Simulation summary

When the (10-1) surface of K3As2Te4 (C2/c) is calculated with r2SCAN, the work function is 4.75 eV.
When Ga incorporated on the Sn sublattice in ordered Sn0.875Ge0.125O2 (No. 71) is calculated with the study of a defect (r²SCAN, against HSE06's band edges, with one trapped carrier's self-interaction removed), the defect's formation energy in mid-gap, under the growth that favours it is 1.38 eV.
When the ZrAuZn4(0001) surface (No. 191) is calculated with r2SCAN (remark: on (0001), N next to Au and Zn, H to Au), the energy of NH3's fragments side by side in r2SCAN is 0.53 eV.
We ran r²SCAN+rVV10 on Mg2HgS3 (No. 36) and found that its volume is 23.4 Å³ per atom.
When Ag2BeSnS4 (No. 82) is calculated with the study of doping limits (r²SCAN+rVV10, against HSE06's band edges), the p-type doping limit above the valence-band top is 0.21 eV and the n-type doping limit below the conduction-band bottom is 0.44 eV.
When SrPd4Bi12 (No. 204) is calculated with r²SCAN+rVV10, the bulk modulus is 70 GPa.
When Sr4ZrN4 (P-1) is calculated with HSE06, the calculated least direct gap is 1.88 eV and the calculated band gap with spin-orbit coupling is 1.76 eV.
Experimentally, Na2ZnSiO4 (Pc) has a density of 3.4 g/cm³ (single crystal). When Na2ZnSiO4 (Pc) is calculated with r2SCAN, the density is 3.39 g/cm³, the energy above competing phases is -19 meV/atom and the cohesive energy is 4.80 eV/atom.
We ran r2SCAN on Rh2ZnGe (Fm-3m) and found that its energy of formation is -0.52 eV per atom.
When Ti3MnB4 (No. 47) is calculated with r2SCAN, the energy of formation is -0.87 eV per atom.
When Tl4Zn3F10 (No. 139) is calculated with r²SCAN+rVV10, the net moment is 0.00 μB per atom.
When the BaMn2Si2O7(1 1 0) surface (No. 15) is calculated with r²SCAN+U, the ionization potential is 4.97 eV.